Crystal & Symmetry & System & Method & Remark & Result \\
\hline
Cu (fcc) sigma-9 (114)[1$\bar{1}$0] symmetric tilt boundary containing O & - & A = 1.08 nm² per solute & DFT-r2SCAN & only its sign was checked against measurements & ΔW$_{sep}$ per solute atom (Rice-Wang), solute at the most stable site of either fracture surface, negative for embrittlement -1.44 eV; areal change in separation energy caused by the solute, for the most favorable site on either fracture surface -0.21 J/m2 \\
(101) facet of SiO$_2$ in the α-cristobalite phase capped with 4.9 NH$_2$ per nm² & - & surface N atom (bonded to 2 H and Si, and to Hf of the adsorbate; donating an H bond to N; 0.4 Å below the adsorbate-free surface's top heavy atom) beside the adsorbed product of the step N-H* + Hf(NEtMe)4 → N-Hf(NEtMe)3* + HNEtMe, surface coverage 0.61 nm⁻² & r²SCAN ΔSCF on r²SCAN+rVV10 geometries & its lab check passed, but had no case like this; one of several forms of this termination; the surface is metastable, as it has a lower form; the product may have lower forms & N 1s binding energy (referenced to the vacuum level of the adsorbate-free surface, calibrated to one measured line) 403.30 eV \\
Te on Se's site in free-standing monolayer 1T-SnSe2 & - & - & DFT-HSE06 & a lower bound, as the guest's own compounds aren't counted; not checked against measurements & uncharged-defect formation energy (Sn-rich, μ_Te from solid Te) -0.09 eV; uncharged-defect formation energy (Se-rich, μ_Te from solid Te) 0.52 eV \\
WSi$_2$ & I4/mmm, #139 & (101) cleavage, C11b phase, cleavage between adjacent Si layers, interlayer spacing 0.98 Å & DFT-r2SCAN & - & broken-bond density 51.7 per nm²; P-wave modulus perpendicular to the plane 481 GPa \\
amorphous In-Ga oxide (In:Ga = 1:5) & - & Ga atom (bonded to 4 O; 2.48 Å from the defect) at interstitial H (charge +1; as a hydroxyl; nearest metals Ga at 2.4 Å, Ga at 2.5 Å, In at 2.5 Å, Ga at 2.8 Å and Ga at 2.9 Å) & LAK on r²SCAN geometries & such values missed their lab check; a learned potential made the glass & nuclear quadrupole coupling constant C_Q of ⁷¹Ga -13.2 MHz \\
vitreous Na$_2$Si$_2$O$_5$ & - & reaction Si-O + H2O → Si-OH + H-O of one molecule with one Si-O bond, at one 1.57 Å bond picked for a low transition state, with the attacked Si bonded to 4 O, and the leaving O to 1 Si and 3 Na at angles of 92°, 100° and 147° to the bond, in the product & r²SCAN+rVV10 & a learned potential made the glass; other bonds change too; the attacked bond doesn't fully break & Bader charge on the attacked Si atom 3.24 e; Bader charge on the leaving O atom -1.47 e; QTAIM charge of the molecule's O atom -1.47 e; Bader charge on the transferred H atom 0.63 e \\
Mo$_3$Al & Pm$\bar{3}$n, #223 & Mo randomly substituted for Al, 48% of Al sites, equivalent to 12.0 per 100 total lattice sites & DFT-PBEsol & - & d$_{min}$(Al–Al) 4.24 Å; shortest Al–Mo distance 2.73 Å; d$_{min}$(Mo–Mo) 2.44 Å \\
bare Ru(0001) & - & reaction Si(OH)(OtBu)3 → Si(OH)(OtBu)2* + OtBu* (Si(OH)(OtBu)3 = tris(tert-butoxy)(hydroxy)silane), 1.01 nm² cell & r²SCAN+rVV10 & crowded by its periodic images & d$_{TS}$(Si–O) of the bond cleaved in the reaction 2.06 Å; TS imaginary frequency (lower bound) 80 cm-1 \\
S substituting for Si at the coincidence interface of tetragonal MoSi2(110) with Ti(0001) & - & substituting on the most compressed Si site, one solute atom per 0.71 nm², matched at 4:9 surface cells, rotated by 0.1°, Ti strained by 2.8% and 2.5% & DFT-r2SCAN & not checked against measurements; an idealized interface, with no sites tried inside the Ti; a lower structure may exist; a lower, rearranged form isn't counted & energy change on moving the solute from a substitutional site in bulk MoSi$_2$ to the segregation site -1.79 eV \\
bare CoSi2(111), ending in a Si-Co-Si trilayer & - & reacted H2O2 (split into OH (on Si) and OH (on Co and Si)), coverage 0.91 per nm² & r²SCAN on r²SCAN+rVV10 geometries & other products may be lower & Φ_(surface+adsorbate) 4.89 eV \\
β-Si$_3$N$_4$ & - & O-for-N substitution (ON), on N bonded to 3 Si at 1.73 Å on average, magnetization 0 μB per cell at charge +1 and 1 μB per cell at charge 0 & DFT-r2SCAN & one charge is never the lowest (negative U); one vibration describes it poorly; from an extrapolated curve; such barriers missed their lab check, and real ones can be far lower & classical electron capture barrier at charge +1 from the configuration coordinate diagram 0.45 eV; Marcus barrier for electron capture in charge state +1 0.14 eV; non-radiative hole-capture barrier by Marcus theory, starting from charge state 0 0.04 eV \\
isolated neutral F–Os atom pair & - & lowest-energy electronic solution found, head-on encounter, energy as E$_{CM}$ & scalar-relativistic ωB97M-V & not checked against measurements & turning-point distance for a collision energy of 300 eV 0.699 Å; turning-point distance for a collision energy of 1000 eV 0.500 Å; turning-point distance for a collision energy of 3000 eV 0.3414 Å \\